According to PBEsol ΔSCF on r2SCAN+rVV10 geometries, a surface Ru atom (bonded to 9 Ru, and to O of the adsorbate; level with the adsorbate-free surface's top heavy atom; one of 2 alike) beside the adsorbed product of the step OMe* → H2C=O* + H* (earlier: OMe is adsorbed alone) on pristine ruthenium (0001) substrate (at a coverage of 0.99/nm²) (remark: the product may have lower forms) has a core-level Ru 3d5/2 binding energy (from the Fermi level, calibrated to one measured line) of 279.83 eV and a core-level Ru 3d5/2 binding-energy shift (relative to the substrate's own line) of -0.16 eV.